Calculations on C on O's site next to a vacancy of O in monoclinic ZrO2 (P21/c) (charge +1, spin 1/2, on the O site with 4 Zr at a mean 2.21 Å and the O site with 3 Zr at a mean 2.09 Å, about C1 symmetry, nucleus: Zr with 6 O at 2.07 to 2.24 Å and 1 C at 2.38 Å, 2.38 Å from the atom with the most spin) with HSE06 (remark: this charge is never the stable one; the isotropic part is numerically unsure by about 3 MHz; the isotropic part lacks core polarization) yield an isotropic ⁹¹Zr HFCC of -54.2 MHz.
Calculations on interstitial O in HfZrO4 (Pc) (polar orthorhombic phase, Hf and Zr in alternate (001) planes, charge -1, spin 1/2, about C1 symmetry, nucleus: Zr with 8 O at 2.07 to 2.51 Å, 2.11 Å from the atom with the most spin) with PBEsol on HSE06 geometries (remark: this charge is never the stable one; the isotropic part is numerically unsure by about 3 MHz; the isotropic part lacks core polarization) yield an isotropic ⁹¹Zr HFCC of 12.1 MHz.